First-principles data

When cesium aluminum oxide (CsAlO2) [Fd-3m, #227] is calculated with HSE06@PBE, the computed smallest valence-to-conduction band gap at the same k-point is 6.230 eV.
When In4Se3S [P3m1] (+2% biaxial strain in the (0001) plane) is calculated with PBEsol+D3(BJ) (remark: doubtful: the gap is so narrow that the bands may be crossed or inverted), the computed smallest valence-to-conduction band gap at the same k-point is 0.097 eV.